Calculated properties

1. ordered Ta1.5Nb1.5Sn in R32: DFT (PBEsol) D_calc 12.08 g/cm³, average nearest-neighbor distance 2.706 Å, length of lattice vector a 7.436 Å, unit-cell parameter c 9.117 Å, mean Sn-site bond distance (CN = 12) 2.940 Å
2. Cu3S2Se in P-6m2, +2.4% uniaxial strain along [0001], other dimensions held: SevenNet-l3i5 (machine-learned potential) E_strained − E_unstrained 4.453 meV atom⁻¹, tension-positive uniaxial stress 3.229 GPa
3. PtNi3Si4 in Pmc21: DFT (PBEsol) average DOS within approximately ±0.4 eV of the Fermi level 0.295 states/eV per atom
4. rhombohedral GeTe, -1.6% biaxial strain in the (0001) plane: MACE-MPA-0 (machine-learned potential) E_strained − E_unstrained 3.028 meV atom⁻¹, average of the two in-plane principal stresses (tension taken as positive) -1.044 GPa